crystal, theory, remark, result
amorphous Ge13Sb8Se59Te20, r2SCAN, a learned potential made the glass, ε(0) 17.9
amorphous C83Si17 at 2.078 g/cm³, r2SCAN+rVV10, a learned potential made the glass, Young's modulus 178 GPa; mean coordination number (MCN) 3.23; mean bond length ⟨d⟩ 1.625 Å; ΔE_f 0.576 eV per atom; calculated pressure -2.5 GPa
amorphous Si70Y24Al6 oxynitride with 50% N, r2SCAN+rVV10, a learned potential made the glass, density (d) 3.469 g cm⁻³; Young's modulus 141 GPa; mean cation coordination number 4.57; mean bond length ⟨d⟩ 1.931 Å; ΔE_f -2.20 eV per atom
"melt-quenched amorphous SiO2-SrO (38 mol% SrO, balance SiO2)", r2SCAN+rVV10, a learned potential made the glass, density (d) 3.349 g cm⁻³; Young's modulus 68.2 GPa; mean cation coordination number 5.10; mean bond length ⟨d⟩ 2.130 Å; ΔE_f -3.15 eV per atom
amorphous Ti58Zn27Ta15 oxide, r2SCAN+rVV10, a learned potential made the glass, density (d) 5.102 g cm⁻³; Young's modulus 109 GPa; mean cation coordination number 5.35; mean bond length ⟨d⟩ 1.960 Å; ΔE_f -2.92 eV per atom
"melt-quenched amorphous TiO2-ZrO2-HfO2 (30 mol% ZrO2 and 20 mol% HfO2, balance TiO2)", r2SCAN with HSE06's shift, a learned potential made the glass, theoretical Tauc bandgap E_g 4.21 eV; RI at 633 nm 2.276
melt-quenched amorphous Si0.77N0.11H0.12 (2.346 g/cm3), r2SCAN+rVV10, a learned potential made the glass, Young's modulus 114 GPa; mean bond length ⟨d⟩ 2.234 Å; ΔE_f 0.0334 eV per atom; calculated pressure 1.0 GPa
a-Co55B30W15, r2SCAN, a learned potential made the glass, density (d) 10.65 g cm⁻³; mean coordination number (MCN) 11.9; mean bond length ⟨d⟩ 2.404 Å; ΔE_f 0.0203 eV per atom